Simulation summary

PBEsol on HSE06 geometries predicts that a scandium-for-titanium substitution (Sc<sub>Ti</sub>) in anatase TiO<sub>2</sub> (charge 0, spin 1/2, about C2v symmetry, nucleus: Sc with 6 O at 2.03 to 2.24 Å, part of the defect, 2.24 Å from the atom with the most spin) (remark: not checked against measurements; a lower, rearranged state exists) has a C<sub>Q</sub>(⁴⁵Sc) of -10.4 MHz.
PBEsol on HSE06 geometries predicts that Sc on Si's site next to a vacancy of C in 4H-SiC (P63mc) (4H polytype, charge -2, spin 1/2, on the hexagonal site of C and the quasi-cubic site of Si, about Cs symmetry, nucleus: Sc with 4 C at 2.18 to 2.95 Å, part of the defect and with the most spin) (remark: not checked against measurements) has a C<sub>Q</sub>(⁴⁵Sc) of -0.84 MHz.
HSE06 hybrid DFT predicts that the carbon-scandium pair (C<sub>N</sub>–Sc<sub>Al</sub>) in 2H-AlN (charge 0, spin 1/2, about C3v symmetry, nucleus: Sc with 3 N at 2.04 to 2.05 Å and 1 C at 2.12 Å, part of the defect, 2.12 Å from the atom with the most spin) (remark: not checked against measurements) has a C<sub>Q</sub>(⁴⁵Sc) of -27.1 MHz and an electric field gradient asymmetry parameter of 0.00.
HSE06 hybrid DFT predicts that the fluorine-scandium pair (F<sub>O</sub>–Sc<sub>Hf</sub>) in ordered Hf<sub>0.5</sub>Zr<sub>0.5</sub>O<sub>2</sub> (Pc) (polar orthorhombic phase, Hf and Zr in alternate (001) planes, charge +1, spin 1/2, on the O site with 2 Hf and 1 Zr at a mean 2.11 Å, about C1 symmetry, nucleus: Sc with 6 O at 2.07 to 2.25 Å and 1 F at 2.15 Å, part of the defect, 2.25 Å from the atom with the most spin) (remark: not checked against measurements; a lower, rearranged state exists) has a C<sub>Q</sub>(⁴⁵Sc) of 17.2 MHz and an electric field gradient asymmetry parameter of 0.24.
HSE06 hybrid DFT gives Sc on Mg's site next to Sc on Mg's site in MgO (Fm-3m) (charge +1, spin 1/2, about D2h symmetry, nucleus: Sc with 6 O at 2.11 to 2.17 Å, part of the defect and with the most spin, mean of 2 alike) (remark: not checked against measurements) a C<sub>Q</sub>(⁴⁵Sc) of 1.94 MHz and an electric field gradient asymmetry parameter of 0.45.
DD-PBE0 on HSE06 geometries predicts that Sc on Al's site in α-Al2O3 (R-3c) (charge -1, spin 1/2, about C1 symmetry, nucleus: Sc with 6 O at 2.04 to 2.19 Å, part of the defect and with the most spin) (remark: not checked against measurements) has a C<sub>Q</sub>(⁴⁵Sc) of 10.3 MHz.
PBEsol on HSE06 geometries predicts that the scandium-vacancy pair (Sc<sub>Hf</sub>–V<sub>O</sub>) in m-HfO<sub>2</sub> (charge +2, spin 1/2, on the O site with 3 Hf at a mean 2.08 Å, about C1 symmetry, nucleus: Sc with 6 O at 2.04 to 2.17 Å, part of the defect, 2.17 Å from the atom with the most spin) (remark: not checked against measurements) has a C<sub>Q</sub>(⁴⁵Sc) of -30.7 MHz.